reaction Rh(C2H4)2(Cp)* → Rh(C2H4)2* + (Cp)* on Rh(211) precovered with 7.9 O per nm², 1.78 nm² surface supercell | harmonic transition-state theory on r2SCAN+rVV10//rev-vdW-DF2 (remark: the same calculation in rev-vdW-DF2 missed its lab check on clean surfaces' barriers; the layer rearranges into a higher form than its reference, and a lower one may exist; an adsorbate's ring lies on the surface, and has nearly left its metal; an adsorbed state may be short-lived; only an estimate, as no saddle converged; the slab's lower magnetic state isn't used; may be too fast, as any rise to the separated fragments isn't counted) | lg(k_fwd/s⁻¹) at 200 °C: 13.0 | lg(k_fwd/s⁻¹) at 300 °C: 13.1 | lg(k_fwd/s⁻¹) at 400 °C: 13.1
the reaction Ru(cymene)(chd)* → Ru(cymene)* + chd* on Ru(0001) precovered with 5.7 NH per nm², 1.59 nm² cell, chd: 1,3-cyclohexadiene, cymene: p-cymene | harmonic transition-state theory on optB88-vdW//rev-vdW-DF2 (remark: the same calculation in rev-vdW-DF2 missed its lab check on clean surfaces' barriers; the barrier may be too high, as the path starts above the reactants' lowest state; may be too fast, as any rise to the separated fragments isn't counted) | lg(k_fwd/s⁻¹) at 200 °C: -13.5 | lg(k_fwd/s⁻¹) at 300 °C: -9.0 | lg(k_fwd/s⁻¹) at 400 °C: -5.8 | log10 γ (reaction probability per gas-phase collision with the surface, no blocking by the layer, 300 °C): -15.2
reaction IrCp(CO)2* → Ir(cyclo[CCHCHCHCH])(CO)2* + H* on Ir(111) precovered with 1.2 (Cp) per nm², 1.61 nm² surface supercell | harmonic transition-state theory on RPBE//rev-vdW-DF2 (remark: an adsorbate's ring lies on the surface, and has nearly left its metal; may be too fast, as any rise to the separated fragments isn't counted) | lg(k_fwd/s⁻¹) at 200 °C: 6.8 | lg(k_fwd/s⁻¹) at 300 °C: 7.9 | lg(k_fwd/s⁻¹) at 400 °C: 8.8
dissociation of adsorbed CH3CH2I into adsorbed C2H5 and I on Mo(110) with 2.3 preadsorbed Cp ligands per nm², 1.75 nm² surface supercell | harmonic transition-state theory on RPBE//rev-vdW-DF2 | lg(k_fwd/s⁻¹) at 200 °C: 8.4 | lg(k_fwd/s⁻¹) at 300 °C: 9.2 | lg(k_fwd/s⁻¹) at 400 °C: 9.8 | log10(k_rev/s⁻¹) at 300 °C, per site at unit coverages: -2.4